With r2SCAN+D3(BJ)-ATM, we obtain for Pt5PdCu6 (P2/m) a DOS within ~0.4 eV of E$_{F}$ of 0.959 states/eV per atom.
With DFT-PBEsol, we obtain for a Pt substitutional on Au (14-fold site) in SnAu$_{4}$Ca$_{3}$ (R$\bar{3}$m, no. 166) (substituted fraction x = 1/16) a DOS within ~0.4 eV of E$_{F}$ of 0.400 states/eV per atom.
With DFT (r2SCAN), we obtain for Al$_{9}$NbTi$_{2}$ (I4/mmm, no. 139) a DOS within ~0.4 eV of E$_{F}$ of 0.333 states/eV per atom.
Calculations on a Ti substitutional on Zr in Ni$_{3}$ZrGe$_{2}$ (P6$_{3}$/mmc, no. 194) (substituted fraction x = 1/6) with HSEsol yield a DOS within ~0.4 eV of E$_{F}$ of 0.451 states/eV per atom.
Calculations on a Fe substitutional on Co (next to 2 Ag, 8 Co and 2 Cu) in CuAgCo$_{6}$ (C2/m, no. 12) (substituted fraction x = 1/24) with DFT-PBEsol yield a DOS within ~0.4 eV of E$_{F}$ of 1.156 states/eV per atom, a spin polarization P close to the Fermi level of -71.50 %, a net magnetic moment of the simulation cell (spin only) of 40.9 μB and a largest atomic spin magnetic moment of 2.594 μB.
With DFT (r2SCAN), we obtain for a neutral vacancy on the Ga sublattice (next to 2 Ga) in Ga$_{3}$Ca$_{3}$Si (P$\bar{1}$, no. 2) (calculated in a cell of 28 atoms) a DOS within ~0.4 eV of E$_{F}$ of 0.479 states/eV per atom.
Calculations on a neutral vacancy on the Fe sublattice (4-fold site) in Al$_{3}$Fe$_{5}$B$_{2}$ (P4/mbm, no. 127) (calculated in a cell of 40 atoms) with r2SCAN+rVV10 (remark: doubtful) yield a DOS within ~0.4 eV of E$_{F}$ of 0.570 states/eV per atom, a spin polarization P close to the Fermi level of -37.05 %, a net magnetic moment of the simulation cell (spin only) of 27.82 μB and a largest atomic spin magnetic moment of 1.806 μB.
With hybrid DFT (HSE06), we obtain for CoW (P6$_{3}$/mmc, no. 194) a DOS within ~0.4 eV of E$_{F}$ of 0.573 states/eV per atom.
With DFT (r2SCAN), we obtain for a neutral Ge vacancy (site 2 of 3) in ScGe2 (C2/c) (48-atom cell) a DOS within ~0.4 eV of E$_{F}$ of 0.412 states/eV per atom.
Calculations on Hf substituting for Zr (next to 2 In and 10 Zr) in Zr5In (P-62m) (1 in 30) with mBEEF yield a DOS within ~0.4 eV of E$_{F}$ of 0.958 states/eV per atom.
With MS-B86bl, we obtain for rock-salt InAs a DOS within ~0.4 eV of E$_{F}$ of 0.493 states/eV per atom.
With HSE06+D3(BJ), we obtain for a neutral vacancy on the Hf sublattice (site 2 of 4) in TaHf$_{4}$SSe$_{9}$ (P1, no. 1) (calculated in a cell of 30 atoms) (remark: doubtful: the cell, or its vacuum, may be too small for this result) a DOS within ~0.4 eV of E$_{F}$ of 0.048 states/eV per atom.
Calculations on a neutral vacancy on the B sublattice in Hf$_{2}$ScB$_{6}$ (P$\bar{3}$1m, no. 162) (calculated in a cell of 27 atoms) with rMS-RPBEl (remark: doubtful) yield a DOS within ~0.4 eV of E$_{F}$ of 0.262 states/eV per atom.
Calculations on Cr$_{5}$TiSi$_{2}$ (P$\bar{4}$m2, no. 115) with DFT (r2SCAN) yield a DOS within ~0.4 eV of E$_{F}$ of 0.593 states/eV per atom.
With DFT (LDA), we obtain for a neutral vacancy on the Mo sublattice in Mo$_{4}$VGe$_{3}$ (C2/c, no. 15) (calculated in a cell of 32 atoms) a DOS within ~0.4 eV of E$_{F}$ of 0.664 states/eV per atom.
Calculations on Sb substituting for Cr in BaCrS3 (P63/mmc) (1 in 6) with DFT-PBEsol yield a DOS within ~0.4 eV of E$_{F}$ of 0.404 states/eV per atom, a spin polarization P close to the Fermi level of 68.42 %, a net magnetic moment of the simulation cell (spin only) of 9.012 μB and a largest atomic spin magnetic moment of 1.825 μB.